First-principles data

Crystal; Theory; Remark; Migration energy of the substitutional magnesium–aluminum vacancy complex along [310] [eV]; Migration energy of the substitutional magnesium–aluminum vacancy complex along [-130] [eV]; Activation energy for migration of the Mg interstitial or interstitialcy along [310] [eV]; Activation energy for migration of the Mg interstitial or interstitialcy along [-130] [eV]
intergranular diffusion of Mg along the Σ5 (001) twist grain boundary of fcc Al; r2SCAN meta-GGA; this method missed its lab check; 0.57; 0.56; 0.76; 0.76